First-principles data

With phonons alone in PBEsol, at 300 K, we obtain for NbAu$_{2}$ [P6/mmm, #191] a mean free path of electrons at 300 K of 11.6 nm.
Calculations on Ca$_{2}$MgPt$_{2}$ [Immm, #71] with phonons alone in PBEsol, at 300 K yield a mean free path of electrons at 300 K of 17.4 nm.
With phonons alone in PBEsol, at 300 K, we obtain for NaAgSb [P4/nmm, #129] a mean free path of electrons at 300 K of 8.6 nm.
With phonons alone in PBEsol, at 300 K, we obtain for α-diplatinum silicide a mean free path of electrons at 300 K of 36.1 nm.
Calculations on NbMo [Pm$\bar{3}$m, #221] with phonons alone in PBEsol, at 300 K yield a mean free path of electrons at 300 K of 15.8 nm.
Calculations on Ti$_{4}$CdInC$_{2}$ [P$\bar{6}$m2, #187] with phonons alone in PBEsol, at 300 K yield a mean free path of electrons at 300 K of 10.7 nm.
Calculations on Ti$_{2}$TcPt [Fm$\bar{3}$m, #225] with phonons alone in r2SCAN, at 300 K yield a mean free path of electrons at 300 K of 3.3 nm.
Calculations on lanthanum monosilicide (LaSi) [Cmcm, #63] with phonons alone in PBEsol, at 300 K yield a mean free path of electrons at 300 K of 4.5 nm.
Calculations on ZrNiBi [F$\bar{4}$3m, #216] with phonons alone in PBEsol, at 300 K yield a mean free path of electrons at 300 K of 2.6 nm.
Calculations on Ca$_{2}$Pd$_{3}$Zn [R$\bar{3}$m, #166] with phonons alone in PBEsol, at 300 K yield a mean free path of electrons at 300 K of 20.1 nm.
Calculations on SrLaTe$_{2}$ [P4/nmm, #129] with phonons alone in PBEsol, at 300 K yield a mean free path of electrons at 300 K of 7.0 nm.
With phonons alone in r2SCAN, at 300 K, we obtain for Heusler ScPd$_{2}$Sn a mean free path of electrons at 300 K of 3.8 nm.